First-principles data

## Hg4Cu3 (I4/mmm)
optB88-vdW results
remark: doubtful: it relaxed to a cell whose proportions differ from the given one's by over 8%
cell volume per atom: 16.9 Å³/atom

## Th<sub>2</sub>NAsO (Cm)
GGA-PBEsol results
cell volume per atom: 19.4 Å³/atom